The complex of an interstitial H atom and a substitutional P_Cu defect in Cu (Fm$\bar{3}$m) (3.16 Å pair in a 108-site cell, 3 host atoms common to both first shells, H–Cu coordination number 6) was studied in r2SCAN meta-GGA (remark: not checked against measurements), where its pair binding energy (positive when binding is favorable) equals -0.013 eV.